compound  symmetry  functional  remark  magnetization M [μB per atom]
Ba₇Tl₃F₂₃  P3̄, no. 147  r2SCAN  -  0.0
GaCsSe₂-mC64  -  HSE06  -  0.0
CdCa₃O₄  P3̄m1, no. 164  r2SCAN+rVV10  -  0.0
Sr₇Ge₂Te₃  C2/m, no. 12  r2SCAN+rVV10  -  0.0
InPtDy  P6̄2m, no. 189  r2SCAN  4f moments left out  0.0
Cu₇Pt₁₂Pd₁₂Ir  Pm3̄m, no. 221  r2SCAN  -  0.0
Ce3ON3  I-43m  r2SCAN  -  0.1
SnCuNi₂  Fm3̄m, no. 225  HSE06  -  0.0